r²SCAN gives the (111) surface of Sr2LaSbO6 (space group P21/c) an E_surf of 1.04 J/m^2.

r²SCAN gives a (111)-oriented CaSc2Te4 surface (space group P2/m) a valence band maximum below the vacuum level of 5.13 eV.

r2SCAN+rVV10 predicts that Tl5Bi (space group C2/m) has a total magnetic moment per atom of 0.00 μB/atom.

r2SCAN+rVV10 predicts that A15 Zr3Au (space group Pm-3n) has a density of 9.46 g/cc, a signed distance to the hull of all other phases (positive above) of -42 meV per atom, a cohesive energy of 5.82 eV per atom and an electronic density of states at the Fermi level N(EF) of 0.92 per eV per atom.